Computed values

Formula, Symmetry, Case, Method, Remark, Result
fluorite-type PtSn2, Fm-3m, dilute Cu solute, r²SCAN, it replaces Sn, heat of solution at saturation 0.12 eV; change of volume -16.9 Å³ per solute atom
tetragonal ZnGa2SiAs4, I-42m, "v_Zn, in the growth that favours it most", r2SCAN with HSE06 band edges, further charges may be stable, formation energy with Fermi level at valence band top (charge +2) 2.64 eV; formation energy with Fermi level at valence band top (charge 0) 2.59 eV; formation energy with Fermi level at valence band top (charge -1) 2.61 eV; formation energy with Fermi level at valence band top (charge -2) 2.70 eV
cubic Ga4SbAs3, P-43m, Sb_i, r2SCAN+rVV10 with HSE06 band edges, -, unpaired electrons (charge +1) 0.00; unpaired electrons (charge 0) 1; unpaired electrons (charge -1) 0.00
monoclinic Na3SiSe4, P21/c, H_i, r2SCAN+rVV10 with HSE06 band edges, -, unpaired electrons (charge +1) 0.00; unpaired electrons (charge 0) 1; unpaired electrons (charge -1) 0.00
tetragonal HgZnSe2, I-42d, Li_Zn, r2SCAN+rVV10 with HSE06 band edges, -, transition level above valence band (0/-1) 0.02 eV; transition level below conduction band (0/-1) 0.98 eV
tetragonal SrAu2Ge2(001), I4/mmm, a half layer of Sr termination above Ge, r²SCAN, -, outer atoms move out from slab middle (Sr) -0.42 Å
cubic TiTa3C4(100), Pm-3m, TiTaC2 termination above Ta2C2, r²SCAN, -, work function 3.70 eV
tetragonal SrTiO3 (strontium titanate), I4/mcm, "v_O-mediated Cl_O diffusion, tetragonal, +3 charge state", r²SCAN, "The guest and the vacancy have formal charges of one sign, so they may repel, and be kept together only by the definition", migration barrier (in all three dimensions) 0.59 eV; top of the highest hop in which the guest moves 0.59 eV
orthorhombic PbUO4 (lead uranate), Pbcm, Tl_Pb, r2SCAN with HSE06 band edges, -, transition level above valence band (+1/-1) 0.93 eV; transition level below conduction band (+1/-1) 2.21 eV
AlB2-type ScB2, P6/mmm, dilute Cu solute, r²SCAN, it replaces Sc; with a chemical potential of -2.66 eV for the replaced atom, heat of solution from its element 1.05 eV
monoclinic Ca3Ga2Ge4O14 (calcium gallogermanate), C2, "(100) surface plane, O termination above Ca", r²SCAN, -, surface energy 0.93 J/m²
cubic Ba6ZrS8(100), Fm-3m, "S termination above Ba4S2, from the bulk band edges", r2SCAN+rVV10, -, electron affinity 1.98 eV
Mg2GaPN4, Pmn21, "Ga on N's site, site 4b at 0.22 0.81 0.09", r2SCAN with HSE06 band edges, further charges may be stable, unpaired electrons (charge +4) 0.00; unpaired electrons (charge +3) 1; unpaired electrons (charge +2) 0.00; unpaired electrons (charge +1) 1; unpaired electrons (charge 0) 0.00; unpaired electrons (charge -1) 1
tetragonal PrCoSb2(101), P4/nmm, Sb termination above CoSb, r²SCAN, -, surface energy 0.83 J/m²
orthorhombic Ba4Y2Fe2O11(010), Pmc21, "O termination above 2 O, from the bulk band edges", r2SCAN+U, -, electron affinity 4.25 eV
monoclinic Co2SeS, P2, -, r2SCAN+rVV10, -, volume 17.5 Å³ per atom